DFT results

BaZnGe2O6 [R-3]
functional: WC
remark: without LO-TO splitting
maximum zone-center phonon frequency (no LO-TO splitting): 619 1/cm

SnSiO4 [F-43m]
functional: hybrid DFT (HSE06)
remark: without LO-TO splitting
maximum zone-center phonon frequency (no LO-TO splitting): 1118 1/cm